Simulation summary

| Crystal | Space group | Method | Result | experiment |
|---|---|---|---|---|
| ScGaMgO$_4$ | R3m | SevenNet-l3i5+D3(BJ) (machine-learned potential) | second-order elastic constant C$_{44}$ 69.57 GPa; polycrystalline Poisson's ratio ν (Hill average) 0.323; polycrystalline longitudinal sound velocity 7.529 km/s; aggregate shear-wave velocity V$_S$ 3.851 km/s; Debye temperature from elastic constants 571.3 K | - |
| ordered HgSe$_{0.8}$Te$_{0.2}$ | I$\bar{4}$m2 | LDA | second-order elastic constant C$_{44}$ 21.11 GPa; polycrystalline Poisson's ratio ν (Hill average) 0.380; polycrystalline longitudinal sound velocity 2.997 km/s; aggregate shear-wave velocity V$_S$ 1.321 km/s; Debye temperature from elastic constants 144.1 K | - |
| Al4Te2SeS | P3m1 | PET-OMat-S+D3(BJ) (machine-learned potential) | second-order elastic constant C$_{44}$ 7.16 GPa; polycrystalline Poisson's ratio ν (Hill average) 0.258 | - |
| rock-salt zirconium carbide | - | PBEsol | second-order elastic constant C$_{44}$ 155.6 GPa | C44 = 159.3 GPa (single crystal, 298 K, carbon-deficient, ZrC0.89 to ZrC0.94) |